Sr4WSnO8 (P4/mmm), +1.5% uniaxial strain along [100] by MACE-MPA-0 (machine-learned potential) → energy relative to the unstrained cell 1.728 meV/atom, uniaxial stress, positive in tension 2.399 GPa
Ti3Co5 (Cmmm), +0.5% uniaxial strain along [001] by MEAM (force field) → energy relative to the unstrained cell 0.068 meV/atom, uniaxial stress, positive in tension 0.371 GPa
Ruddlesden-Popper Ba$_{4}$Zr$_{3}$S$_{10}$ (I4/mmm), +3% strain along [110], no Poisson relaxation by CHGNet 0.3.0 (machine-learned potential) → energy relative to the unstrained cell 5.560 meV/atom, uniaxial stress, positive in tension 2.073 GPa
wurtzite zinc(II) sulfide, biaxially strained by +3% in the (11-20) plane, cell otherwise fixed by Stillinger-Weber (force field) → energy relative to the unstrained cell 16.70 meV/atom, mean in-plane stress, positive in tension 4.332 GPa
trigonal O1 Ti6 (P-31c), biaxially strained by +3.6% in the (10-10) plane, cell otherwise fixed by GFN1-xTB (tight binding) → energy relative to the unstrained cell 45.60 meV/atom, mean in-plane stress, positive in tension 11.14 GPa
tetragonal Pb4 S2 Sn1 Te3 (I4mm), (001)-plane biaxial strain: -0.8% by DFT-r2SCAN → energy relative to the unstrained cell 1.601 meV/atom, mean in-plane stress, positive in tension -1.003 GPa
GaBPAs (R3m), +1.2% biaxial strain in the (0001) plane by DFT-PBEsol → energy relative to the unstrained cell 3.158 meV/atom, mean in-plane stress, positive in tension 2.710 GPa
tetragonal Al2 Ru1 (I4/mmm), (100)-plane biaxial strain: -0.75% by DFT-HSE06 → energy relative to the unstrained cell 1.693 meV/atom, mean in-plane stress, positive in tension -2.836 GPa
rhombohedral Al3 As6 Ga4 Sb1 (R3m), [11-20]–[0001] shear strain: +0.75% by MACE-MPA-0 (machine-learned potential) → energy relative to the unstrained cell 0.114 meV/atom, shear stress 0.200 GPa
Hf2CoNi3Si4 (Cm), +0.75% shear strain between [001] and [010] by PET-OMAD-S (machine-learned potential) → energy relative to the unstrained cell 0.165 meV/atom, shear stress 0.534 GPa
tetragonal Nb3 Ni4 (I4/mmm), (110)-plane biaxial strain: -1.5% by CHGNet 0.3.0 (machine-learned potential) → energy relative to the unstrained cell 4.943 meV/atom, mean in-plane stress, positive in tension -3.839 GPa
orthorhombic ordered Ba$_{1.5}$Sr$_{0.5}$GeO$_{4}$ (Amm2), [100]–[010] shear strain: +1.5% by DFT-PBEsol → energy relative to the unstrained cell 0.564 meV/atom, shear stress 0.854 GPa